## Sc6AgGa5 in Cmmm
r²SCAN results
bare intraband plasma frequency ħω_p: 2.62 eV
unscreened plasma energy (minimum over polarisation directions): 2.52 eV
position of the lowest plasmon resonance: 13.89 eV
fraction of incident sunlight absorbed by an opaque specimen: 45 %
luminous transmittance of a 10 nm thick film: 21 %
spectral width of the indefinite-permittivity range: 0.00 eV

## Y3Bi2As in P-3m1
HSE06 results
calculated band gap including spin-orbit coupling: 0.00 eV

## LaGaSe2 in C2
r2SCAN+rVV10 results
modulus of elasticity in shear: 39.2 GPa
elastic modulus: 97.7 GPa
Poisson's ratio: 0.25
crystallographic density D_x: 6.18 g/cc
modulus of hydrostatic compression: 63.9 GPa
universal anisotropy: 0.37

## Rb2Na2BaBi2 in R-3m
r2SCAN+rVV10 results
m_e*: 0.11 mₑ

## Tl2SrVCl6 in R-3
r2SCAN+U+rVV10 results
closest V–Cl contact distance: 2.49 Å
closest Sr–Cl contact distance: 2.84 Å
closest Tl–Cl contact distance: 3.19 Å

## anti-rutile Ti2N
HSE06 results
calculated bandgap: 0.00 eV

## VMoNiIr in Pmmm
r²SCAN results
closest Ni–Ir contact distance: 2.63 Å
closest V–Mo contact distance: 2.63 Å

## K2Ni2CoO6 in C2/m
r2SCAN+U results
m_e*: 6.40 mₑ

## Pd6CuBi in P4/mmm
r²SCAN results
mean Bader basin volume V_Bader of Pd: 16.0 Å3
mean Bader basin volume V_Bader of Cu: 11.6 Å3
mean Bader basin volume V_Bader of Bi: 18.2 Å3

## BaSc2Te4 in Pnma
r2SCAN+rVV10 results
Pugh's ratio B/G: 1.79
longitudinal speed of sound: 3.91 km s⁻¹
shear sound velocity: 2.21 km s⁻¹
average acoustic velocity: 2.46 km s⁻¹
θ_Debye: 231 K
amorphous limit of the lattice thermal conductivity: 0.46 W/(m K)

## Na3Y2ScSe6 in C2/m
r2SCAN+rVV10 results
E above hull: 7 meV per atom
crystal binding energy relative to isolated atoms: 4.65 eV atom⁻¹
crystallographic density D_x: 4.35 g/cc

## Cs2H6TeO6Cl2 in P21/c
r²SCAN results
C46: 2.6 GPa